Relaxed structures from a DFT study of an O vacancy near the interface of orthorhombic HfO2(100) on amorphous SiO2

They can include metastable forms and reference structures, such as a clean host or a free molecule. Learned potentials proposed many of the starting structures, and made any amorphous part.

A reaction's end (H2Hf50O173Si37), relaxed in r2SCAN:
262
Lattice="11.2608 0 0 0.0512 11.2991 0 0 0 25.829" pbc="T T T"
O 9.64 7.989 0.007
O 11.158 10.236 0.024
O 6.701 1.089 0.129
O 2.869 6.024 0.162
O 4.93 7.651 0.215
O 9.267 1.912 0.294
O 0.336 6.774 0.326
O 7.231 8.852 0.271
O 4.849 4.147 0.418
O 2.444 10.926 0.384
Hf 2.404 1.849 0.94
Hf 9.075 4.124 0.947
Hf 1.088 4.966 0.951
Hf 3.543 9.304 1.086
Hf 11.251 8.59 1.182
Hf 6.803 10.703 1.247
Hf 5.875 2.799 1.348
Hf 4.616 5.882 1.284
Hf 10.425 0.621 1.431
Hf 8.196 7.388 1.403
O 8.753 10.707 1.745
O 4.224 1.597 1.778
O 10.868 3.689 1.834
O 6.556 6.183 1.863
O 1.852 8.426 1.887
O 0.953 1.095 2.447
O 7.674 3.325 2.411
O 2.022 3.4 2.426
O 5.326 10.056 2.399
O 8.865 5.593 2.566
O 4.155 7.887 2.642
O 9.897 7.909 2.552
O 6.467 1.019 2.71
O 3.219 5.575 2.659
O 10.998 10.199 2.664
O 0.726 6.108 2.945
O 5.294 3.989 3.032
O 7.484 8.617 3.007
O 3.022 10.671 3.019
O 9.768 1.619 3.111
Hf 4.6 0.516 3.597
Hf 0.271 2.843 3.605
Hf 7.037 5.098 3.634
Hf 2.42 7.308 3.61
Hf 9.241 9.665 3.705
Hf 7.919 1.814 4.005
Hf 3.419 4.062 4.008
Hf 10.273 6.285 4.008
Hf 5.635 8.561 3.963
Hf 1.265 10.84 3.973
O 3.478 1.957 4.454
O 10.304 4.217 4.506
O 5.801 6.498 4.468
O 1.24 8.755 4.497
O 8.051 11.05 4.524
O 0.505 1.29 5.022
O 7.267 3.558 5.045
O 9.527 8.08 5.046
O 5.04 10.322 5.023
O 2.738 5.812 5.106
O 1.673 3.54 5.205
O 8.442 5.794 5.184
O 3.918 8.056 5.235
O 10.658 10.348 5.235
O 6.133 1.304 5.285
O 9.113 2.01 5.739
O 4.635 4.239 5.72
O 0.164 6.52 5.728
O 6.903 8.788 5.707
O 2.448 11.041 5.719
Hf 2.305 1.797 6.264
Hf 9.086 4.064 6.27
Hf 4.551 6.329 6.264
Hf 0.064 8.618 6.259
Hf 6.809 10.87 6.257
Hf 10.33 0.633 6.598
Hf 5.832 2.877 6.642
Hf 1.363 5.128 6.642
Hf 8.082 7.376 6.565
Hf 3.632 9.637 6.613
O 10.922 3.968 7.135
O 6.398 6.139 7.066
O 1.911 8.515 7.124
O 4.122 1.71 7.192
O 8.61 10.772 7.18
O 0.839 1.138 7.588
O 9.851 7.963 7.644
O 7.608 3.439 7.692
O 3.152 5.639 7.675
O 5.397 10.206 7.665
O 8.774 5.652 7.798
O 4.283 7.942 7.838
O 10.979 10.192 7.776
O 6.531 1.156 7.924
O 2.006 3.37 7.898
O 9.744 1.848 8.329
O 0.758 6.227 8.343
O 7.49 8.309 8.35
O 5.246 3.92 8.418
O 3.058 10.766 8.364
Hf 4.752 0.606 8.937
Hf 0.196 2.89 8.902
Hf 6.923 5.22 8.875
Hf 2.513 7.388 8.863
Hf 9.076 9.68 8.869
Hf 1.195 10.759 9.106
Hf 10.156 6.417 9.162
Hf 7.926 1.988 9.274
Hf 3.429 4.003 9.326
Hf 5.711 8.693 9.299
H 7.256 10.337 9.509
O 1.193 8.703 9.627
H 8.775 0.239 9.722
O 5.653 6.546 9.661
O 10.277 4.333 9.8
O 3.536 1.916 9.971
O 0.538 1.198 10.099
O 2.717 5.778 10.226
O 9.491 8.134 10.247
O 10.653 10.274 10.293
O 7.258 3.69 10.377
O 8.368 5.933 10.373
O 4.917 10.41 10.354
O 6.262 1.332 10.532
O 3.835 8.121 10.496
O 1.593 3.495 10.582
O 4.632 4.239 11.042
O 11.244 6.537 10.998
O 9.105 2.199 11.108
O 6.746 8.742 11.098
O 2.172 10.805 11.097
Hf 4.46 6.357 11.41
Hf 0.104 8.62 11.409
Hf 10.059 0.44 11.541
Hf 2.163 1.533 11.474
Hf 9.016 4.251 11.459
Hf 6.554 10.807 11.645
Hf 1.229 5.243 11.806
Hf 8.185 7.496 11.858
Hf 5.913 3.003 12.072
O 8.437 10.891 12.105
O 6.356 6.233 12.173
Hf 3.337 9.473 12.211
O 1.805 8.218 12.266
O 10.823 3.966 12.474
O 0.318 1.477 12.611
O 2.999 5.782 12.778
O 3.466 0.973 12.905
O 9.866 8.142 12.876
O 10.915 10.315 12.889
O 8.76 5.748 12.964
O 6.066 1.194 13.061
O 4.61 7.669 13.139
O 5.144 10.297 13.135
O 1.921 3.283 13.215
O 7.471 3.728 13.202
Si 0.309 2.879 13.392
O 4.569 3.377 13.562
Si 6.071 7.121 13.578
O 7.281 8.146 13.602
O 0.8 5.826 13.736
Si 4.758 0.483 13.767
Si 10.307 9.267 13.98
Si 7.804 5.083 14.127
O 2.716 9.86 14.103
Si 3.182 3.507 14.341
Si 2.282 6.115 14.27
O 6.451 5.894 14.623
O 0.321 8.728 14.793
O 11.029 2.717 14.855
O 2.916 4.888 15.127
O 2.547 7.433 15.136
Si 1.902 8.925 15.116
O 9.176 9.627 15.084
O 4.749 0.689 15.386
O 2.838 2.349 15.431
O 8.717 4.946 15.45
O 0.391 0.312 15.941
Si 11.042 1.781 16.172
Si 4.074 1.845 16.341
O 9.486 7.356 16.379
O 5.011 3.178 16.502
O 9.483 1.587 16.561
Si 9.194 8.947 16.575
O 1.837 9.529 16.642
Si 9.4 5.771 16.679
O 10.802 5.033 17.035
Si 0.598 10.461 17.102
O 7.46 3.105 17.246
O 0.561 2.634 17.303
O 10.446 9.663 17.346
O 7.775 9.156 17.385
Si 6.006 3.612 17.702
Si 8.653 2.195 17.803
O 3.654 1.412 17.851
Si 11.053 3.82 18.096
O 6.067 5.184 18.113
O 8.608 5.585 18.06
O 0.938 11.277 18.463
O 8 0.982 18.633
O 9.686 3.117 18.658
Si 7.066 8.922 18.855
O 5.544 2.776 19.006
Si 7.319 5.823 18.966
O 5.451 9.066 19.144
Si 4.242 1.871 19.313
O 0.673 4.318 19.328
O 7.303 7.392 19.268
O 1.266 6.901 19.665
Si 8.42 0.113 19.924
O 7.787 9.955 19.87
Si 0.337 10.942 19.926
O 10.052 11.297 19.977
O 4.719 0.564 20.108
O 0.519 9.361 20.072
O 3.284 2.679 20.362
O 7.462 5.072 20.383
Si 1.159 5.436 20.353
O 3.07 8.741 20.378
Si 1.538 8.234 20.552
Si 4.68 8.794 20.569
O 2.63 5.117 20.91
O 0.996 0.471 21.101
O 7.981 0.916 21.231
O 5.079 4.374 21.171
O 5.179 7.44 21.312
Si 3.569 3.921 21.404
O 0.175 5.519 21.643
Si 4.692 0.195 21.69
Si 6.58 4.636 21.662
O 5.069 9.924 21.67
O 1.083 7.931 22.082
O 7.224 3.284 22.241
O 3.266 0.453 22.34
Si 7.24 1.688 22.402
Si 1.694 0.683 22.527
O 5.749 1.085 22.528
O 6.493 5.787 22.804
Si 0.451 6.615 22.811
Si 5.453 7.032 22.86
O 3.389 3.685 23.005
O 1.4 2.16 23.124
O 4.074 6.697 23.62
O 1.237 10.903 23.638
O 10.351 6.771 23.66
O 6.161 8.23 23.719
O 8.097 1.421 23.755
O 1.606 6.198 23.846
Si 2.523 2.863 24.107
Si 2.813 6.958 24.639
O 3.319 1.745 24.939
O 2.639 8.486 25.139
Si 7.903 1.933 25.249
Si 10.142 6.44 25.249
Si 5.861 8.686 25.223
Si 1.145 11.078 25.226
O 1.88 3.587 25.47
O 10.636 4.79 25.499
O 7.41 3.433 25.607
O 5.189 10.111 25.609
O 0.586 1.247 25.75
O 8.595 5.895 25.795

A reaction's end (H2Hf50O173Si37), relaxed in HSE06 under constraints:
262
Lattice="11.2608 0 0 0.0512 11.2991 0 0 0 25.829" pbc="T T T"
O 9.645 7.972 0.005
O 11.161 10.223 0.032
O 6.709 1.079 0.147
O 2.873 6.01 0.156
O 4.938 7.643 0.214
O 9.269 1.905 0.292
O 0.34 6.764 0.319
O 7.237 8.846 0.269
O 4.864 4.144 0.426
O 2.443 10.918 0.381
Hf 2.399 1.834 0.941
Hf 9.078 4.114 0.948
Hf 1.088 4.957 0.954
Hf 3.546 9.295 1.084
Hf 11.254 8.573 1.182
Hf 4.618 5.876 1.283
Hf 6.803 10.688 1.257
Hf 10.42 0.608 1.431
Hf 5.877 2.791 1.355
Hf 8.197 7.375 1.397
O 4.22 1.6 1.785
O 10.868 3.692 1.842
O 8.752 10.706 1.754
O 6.557 6.178 1.867
O 1.854 8.428 1.893
O 0.942 1.088 2.444
O 7.67 3.319 2.418
O 2.015 3.389 2.429
O 5.318 10.054 2.401
O 9.89 7.903 2.545
O 8.862 5.587 2.56
O 4.157 7.881 2.636
O 6.459 1.015 2.722
O 3.218 5.568 2.658
O 10.994 10.188 2.662
O 0.729 6.115 2.934
O 5.292 3.989 3.034
O 7.483 8.625 2.995
O 3.018 10.678 3.019
O 9.765 1.615 3.112
Hf 4.59 0.508 3.599
Hf 0.267 2.826 3.605
Hf 7.031 5.087 3.628
Hf 2.424 7.3 3.606
Hf 9.239 9.657 3.702
Hf 7.916 1.801 4.018
Hf 3.414 4.053 4.007
Hf 10.278 6.274 3.998
Hf 5.637 8.558 3.961
Hf 1.258 10.832 3.972
O 3.484 1.958 4.465
O 10.314 4.213 4.51
O 5.811 6.504 4.466
O 1.249 8.748 4.5
O 8.056 11.047 4.531
O 0.51 1.278 5.015
O 7.273 3.552 5.049
O 9.539 8.066 5.032
O 5.051 10.317 5.016
O 2.736 5.805 5.108
O 1.673 3.53 5.209
O 8.449 5.779 5.159
O 3.922 8.053 5.222
O 10.667 10.336 5.228
O 6.152 1.299 5.313
O 4.634 4.242 5.712
O 0.163 6.5 5.723
O 6.913 8.788 5.713
O 2.45 11.045 5.713
O 9.116 2.006 5.761
Hf 2.293 1.788 6.268
Hf 9.088 4.061 6.256
Hf 4.546 6.327 6.257
Hf 0.069 8.603 6.254
Hf 6.816 10.861 6.274
Hf 8.085 7.34 6.529
Hf 10.31 0.6 6.606
Hf 5.816 2.886 6.649
Hf 1.359 5.11 6.649
Hf 3.623 9.632 6.598
O 6.397 6.107 7.033
O 1.92 8.506 7.12
O 4.113 1.741 7.196
O 10.907 3.929 7.152
O 8.636 10.75 7.156
O 0.805 1.14 7.578
O 9.85 7.939 7.617
O 5.356 10.219 7.63
O 7.609 3.454 7.7
O 3.15 5.643 7.674
O 8.79 5.636 7.772
O 4.299 7.95 7.823
O 10.985 10.157 7.768
O 1.992 3.369 7.913
O 6.511 1.177 7.957
O 0.775 6.233 8.331
O 9.699 1.715 8.435
O 5.253 3.948 8.423
O 7.521 8.144 8.352
O 3.049 10.79 8.362
Hf 9.044 9.577 8.831
Hf 4.727 0.612 8.948
Hf 0.182 2.861 8.92
Hf 6.926 5.282 8.866
Hf 2.532 7.408 8.854
H 7.222 10.239 9.036
Hf 1.177 10.767 9.111
Hf 10.181 6.387 9.151
Hf 7.866 2.09 9.272
Hf 3.429 4.018 9.33
Hf 5.766 8.748 9.271
O 1.208 8.723 9.623
O 5.673 6.6 9.669
O 10.267 4.319 9.795
O 3.566 1.948 10.003
O 0.614 1.212 10.081
O 2.736 5.813 10.227
O 9.575 8.106 10.223
O 10.616 10.327 10.302
O 5.055 10.457 10.339
H 8.448 11.168 10.336
O 7.252 3.759 10.372
O 8.4 5.949 10.367
O 3.883 8.18 10.482
O 6.291 1.406 10.585
O 1.601 3.52 10.585
O 4.639 4.296 11.038
O 11.281 6.533 10.986
O 7.007 8.94 10.99
O 9.089 2.216 11.093
O 2.209 10.812 11.083
Hf 4.458 6.403 11.399
Hf 0.13 8.642 11.392
Hf 2.153 1.537 11.475
Hf 9.018 4.263 11.465
Hf 9.942 0.415 11.637
Hf 6.675 10.919 11.733
Hf 1.25 5.254 11.82
Hf 8.226 7.519 11.829
Hf 5.889 3.047 12.074
O 6.377 6.341 12.128
O 1.834 8.235 12.247
Hf 3.352 9.499 12.231
O 10.821 3.987 12.482
O 0.283 1.491 12.577
O 8.422 11.112 12.597
O 3.023 5.801 12.793
O 3.427 0.958 12.933
O 9.887 8.15 12.858
O 10.949 10.29 12.884
O 8.765 5.774 12.963
O 6.019 1.269 13.092
O 4.622 7.728 13.113
O 5.177 10.348 13.114
O 1.897 3.282 13.229
O 7.444 3.787 13.189
Si 0.287 2.875 13.383
O 4.528 3.398 13.548
Si 6.092 7.204 13.539
O 7.291 8.232 13.536
O 0.818 5.846 13.736
Si 4.737 0.508 13.776
Si 10.329 9.257 13.983
Si 7.792 5.132 14.115
O 2.741 9.855 14.124
Si 3.159 3.513 14.349
Si 2.295 6.125 14.277
O 6.454 5.978 14.582
O 10.998 2.685 14.839
O 0.344 8.72 14.792
O 2.901 4.89 15.138
O 2.568 7.436 15.149
Si 1.918 8.925 15.129
O 9.201 9.592 15.094
O 4.731 0.689 15.397
O 2.834 2.359 15.443
O 8.672 4.972 15.455
O 0.373 0.302 15.95
Si 11.02 1.768 16.167
Si 4.067 1.847 16.348
O 9.491 7.343 16.407
O 5.013 3.171 16.509
O 9.467 1.576 16.567
Si 9.206 8.933 16.588
Si 9.381 5.762 16.69
O 1.838 9.534 16.65
O 10.775 5.011 17.026
Si 0.594 10.457 17.109
O 0.543 2.628 17.287
O 7.452 3.084 17.271
O 7.786 9.144 17.394
O 10.453 9.648 17.357
Si 6 3.598 17.714
Si 8.649 2.178 17.817
O 3.642 1.415 17.854
Si 11.04 3.807 18.09
O 6.064 5.17 18.12
O 8.6 5.569 18.073
O 0.921 11.28 18.468
O 8.016 0.964 18.656
O 9.684 3.1 18.663
Si 7.069 8.909 18.857
O 5.527 2.769 19.014
Si 7.311 5.81 18.974
O 5.455 9.05 19.145
Si 4.227 1.865 19.315
O 0.661 4.311 19.316
O 7.3 7.379 19.267
O 1.262 6.882 19.658
Si 8.425 0.09 19.944
O 7.784 9.939 19.877
Si 0.339 10.925 19.931
O 10.053 11.257 20.009
O 4.695 0.555 20.107
O 0.543 9.347 20.051
Si 1.154 5.421 20.346
O 3.276 2.669 20.367
O 7.445 5.065 20.393
O 3.077 8.699 20.375
Si 1.542 8.212 20.541
Si 4.682 8.777 20.567
O 2.625 5.099 20.894
O 0.996 0.447 21.109
O 7.989 0.894 21.248
O 5.069 4.354 21.198
O 5.191 7.435 21.321
Si 3.556 3.908 21.408
O 0.182 5.505 21.642
Si 4.68 0.184 21.685
Si 6.572 4.622 21.673
O 5.054 9.915 21.662
O 1.067 7.921 22.066
O 7.222 3.267 22.238
O 3.26 0.44 22.348
Si 7.236 1.673 22.404
Si 1.689 0.663 22.535
O 5.745 1.07 22.513
O 6.491 5.774 22.811
Si 0.452 6.607 22.804
Si 5.46 7.025 22.866
O 3.352 3.674 23.003
O 1.384 2.134 23.134
O 4.082 6.697 23.627
O 1.235 10.884 23.645
O 10.355 6.752 23.659
O 6.168 8.223 23.723
O 8.079 1.41 23.763
O 1.614 6.212 23.836
Si 2.502 2.846 24.11
Si 2.82 6.953 24.641
O 3.307 1.738 24.941
O 2.65 8.476 25.149
Si 10.147 6.428 25.248
Si 5.868 8.678 25.225
Si 1.143 11.066 25.229
Si 7.901 1.923 25.256
O 1.869 3.57 25.475
O 10.637 4.783 25.507
O 7.412 3.419 25.617
O 5.198 10.099 25.617
O 0.582 1.23 25.754
O 8.602 5.885 25.796

A reaction's end (H2Hf50O173Si37), relaxed in HSE06:
262
Lattice="11.2608 0 0 0.0512 11.2991 0 0 0 25.829" pbc="T T T"
O 9.648 7.977 0.015
O 11.169 10.224 0.035
O 6.715 1.083 0.144
O 2.877 6.015 0.158
O 4.94 7.647 0.22
O 9.275 1.911 0.291
O 0.344 6.771 0.325
O 7.24 8.85 0.269
O 4.87 4.152 0.422
O 2.449 10.923 0.385
Hf 2.401 1.839 0.944
Hf 9.081 4.121 0.951
Hf 1.094 4.965 0.959
Hf 3.549 9.299 1.09
Hf 11.254 8.578 1.192
Hf 4.62 5.879 1.289
Hf 6.807 10.693 1.258
Hf 10.425 0.612 1.432
Hf 5.881 2.798 1.352
Hf 8.196 7.382 1.405
O 4.223 1.609 1.787
O 10.871 3.704 1.846
O 8.756 10.71 1.754
O 6.557 6.188 1.876
O 1.856 8.434 1.897
O 0.945 1.095 2.449
O 7.672 3.327 2.417
O 2.017 3.394 2.43
O 5.321 10.059 2.406
O 8.86 5.595 2.571
O 4.155 7.884 2.644
O 9.889 7.909 2.557
O 6.464 1.019 2.714
O 3.209 5.572 2.653
O 10.996 10.195 2.668
O 0.724 6.125 2.943
O 5.294 4.003 3.029
O 7.482 8.635 2.995
O 3.022 10.684 3.021
O 9.77 1.625 3.105
Hf 4.597 0.515 3.598
Hf 0.267 2.838 3.606
Hf 7.036 5.096 3.638
Hf 2.419 7.305 3.611
Hf 9.24 9.662 3.708
Hf 7.921 1.811 4.008
Hf 3.419 4.06 4.006
Hf 10.271 6.282 4.012
Hf 5.636 8.56 3.966
Hf 1.265 10.836 3.976
O 3.488 1.964 4.463
O 10.313 4.223 4.515
O 5.812 6.506 4.476
O 1.25 8.759 4.504
O 8.062 11.056 4.531
O 0.513 1.286 5.023
O 7.275 3.556 5.047
O 9.533 8.077 5.049
O 5.046 10.323 5.026
O 2.745 5.81 5.103
O 1.677 3.538 5.206
O 8.448 5.792 5.188
O 3.927 8.055 5.238
O 10.664 10.345 5.236
O 6.145 1.304 5.289
O 9.125 2.016 5.732
O 4.644 4.246 5.714
O 0.175 6.526 5.722
O 6.916 8.796 5.698
O 2.456 11.047 5.714
Hf 2.305 1.793 6.263
Hf 9.088 4.06 6.272
Hf 4.553 6.326 6.263
Hf 0.066 8.614 6.26
Hf 6.813 10.867 6.257
Hf 10.328 0.63 6.599
Hf 5.83 2.876 6.642
Hf 1.363 5.127 6.641
Hf 8.082 7.375 6.567
Hf 3.631 9.636 6.613
O 10.923 3.98 7.142
O 6.399 6.149 7.072
O 1.912 8.527 7.131
O 4.122 1.723 7.196
O 8.613 10.784 7.186
O 0.834 1.143 7.587
O 9.85 7.963 7.643
O 7.605 3.442 7.693
O 3.147 5.646 7.67
O 5.396 10.21 7.662
O 8.768 5.655 7.799
O 4.279 7.948 7.838
O 10.978 10.194 7.776
O 6.524 1.164 7.923
O 2.002 3.376 7.897
O 9.743 1.858 8.323
O 0.76 6.237 8.336
O 7.494 8.324 8.341
O 5.246 3.932 8.412
O 3.058 10.778 8.357
Hf 4.749 0.607 8.933
Hf 0.195 2.888 8.899
Hf 6.921 5.219 8.874
Hf 2.511 7.388 8.861
Hf 9.083 9.677 8.865
Hf 1.197 10.754 9.109
Hf 10.159 6.41 9.162
Hf 7.925 1.986 9.272
Hf 3.429 3.999 9.324
Hf 5.713 8.694 9.295
H 7.263 10.357 9.5
O 1.2 8.709 9.632
H 8.799 0.243 9.724
O 5.66 6.556 9.662
O 10.285 4.336 9.804
O 3.544 1.922 9.975
O 0.543 1.197 10.096
O 2.725 5.776 10.223
O 9.496 8.129 10.244
O 10.658 10.271 10.294
O 4.929 10.41 10.343
O 7.264 3.689 10.374
O 8.374 5.93 10.372
O 6.266 1.336 10.53
O 3.839 8.121 10.495
O 1.601 3.495 10.581
O 4.642 4.247 11.034
O 11.253 6.538 10.991
O 9.109 2.204 11.098
O 6.759 8.754 11.087
O 2.183 10.81 11.092
Hf 4.462 6.359 11.404
Hf 0.099 8.617 11.408
Hf 10.057 0.443 11.537
Hf 2.162 1.533 11.472
Hf 9.017 4.25 11.458
Hf 6.553 10.812 11.642
Hf 1.233 5.24 11.804
Hf 8.182 7.496 11.852
Hf 5.911 3.005 12.066
O 8.432 10.912 12.098
O 6.359 6.245 12.168
Hf 3.331 9.467 12.216
O 1.8 8.223 12.264
O 10.825 3.966 12.475
O 0.319 1.483 12.603
O 3 5.785 12.773
O 3.457 0.981 12.91
O 9.861 8.145 12.872
O 10.9 10.316 12.887
O 8.757 5.751 12.96
O 6.055 1.199 13.054
O 4.611 7.671 13.131
O 5.132 10.309 13.126
O 1.917 3.287 13.221
O 7.465 3.74 13.194
Si 0.308 2.878 13.391
O 4.562 3.378 13.55
Si 6.071 7.131 13.57
O 7.277 8.155 13.591
O 0.807 5.822 13.729
Si 4.749 0.491 13.762
Si 10.299 9.268 13.978
Si 7.795 5.094 14.118
O 2.713 9.854 14.106
Si 3.184 3.512 14.337
Si 2.284 6.116 14.263
O 6.446 5.906 14.612
O 11.017 2.701 14.846
O 0.315 8.734 14.788
O 2.924 4.894 15.119
O 2.535 7.433 15.134
Si 1.893 8.925 15.115
O 9.17 9.618 15.084
O 4.746 0.694 15.38
O 2.845 2.361 15.431
O 8.698 4.96 15.448
O 0.377 0.315 15.954
Si 11.028 1.782 16.173
Si 4.077 1.848 16.337
O 9.477 7.356 16.389
O 5.018 3.174 16.5
O 9.472 1.593 16.563
Si 9.188 8.945 16.577
O 1.824 9.531 16.638
Si 9.384 5.773 16.681
O 10.782 5.034 17.036
Si 0.587 10.46 17.104
O 0.546 2.643 17.296
O 7.453 3.096 17.263
O 10.438 9.66 17.343
O 7.772 9.155 17.388
Si 6 3.608 17.707
O 3.653 1.414 17.843
Si 8.65 2.192 17.812
Si 11.04 3.824 18.094
O 6.059 5.179 18.114
O 8.593 5.584 18.06
O 0.921 11.274 18.467
O 8.016 0.977 18.649
O 9.681 3.117 18.66
Si 7.061 8.919 18.855
O 5.529 2.777 19.006
Si 7.307 5.821 18.966
O 5.448 9.061 19.147
Si 4.231 1.871 19.307
O 0.657 4.32 19.326
O 7.294 7.389 19.262
O 1.264 6.889 19.664
Si 8.423 0.102 19.937
O 7.779 9.951 19.87
Si 0.335 10.927 19.931
O 10.05 11.267 20.001
O 4.699 0.564 20.103
O 0.53 9.349 20.057
O 3.277 2.677 20.356
O 7.443 5.074 20.384
Si 1.154 5.429 20.354
O 3.07 8.717 20.376
Si 1.538 8.22 20.546
Si 4.676 8.789 20.569
O 2.625 5.104 20.899
O 0.992 0.448 21.111
O 7.989 0.906 21.243
O 5.07 4.359 21.195
O 5.183 7.447 21.322
Si 3.557 3.91 21.404
O 0.181 5.515 21.649
Si 4.681 0.197 21.683
Si 6.573 4.631 21.666
O 5.051 9.927 21.663
O 1.069 7.93 22.072
O 7.225 3.279 22.234
O 3.26 0.458 22.342
Si 7.238 1.685 22.401
Si 1.688 0.668 22.535
O 5.747 1.081 22.51
O 6.493 5.785 22.803
Si 0.452 6.617 22.811
Si 5.458 7.034 22.865
O 3.353 3.672 22.999
O 1.38 2.138 23.136
O 4.084 6.7 23.628
O 1.243 10.887 23.647
O 10.357 6.763 23.667
O 6.166 8.229 23.724
O 8.083 1.421 23.759
O 1.616 6.22 23.841
Si 2.502 2.85 24.11
Si 2.824 6.959 24.644
O 3.307 1.743 24.942
O 2.656 8.482 25.152
Si 5.869 8.681 25.228
Si 1.15 11.068 25.232
Si 7.907 1.929 25.255
Si 10.149 6.435 25.255
O 1.871 3.576 25.476
O 10.64 4.79 25.511
O 7.417 3.424 25.618
O 5.2 10.103 25.622
O 0.587 1.231 25.755
O 8.605 5.891 25.804
